First-principles data

According to HSE06, Sb incorporated on the P sublattice (site 2 of 2) in Nb2AsP (C2, No. 5) (1 in 9) has a theoretical energy gap between occupied and unoccupied states of 0.000 eV.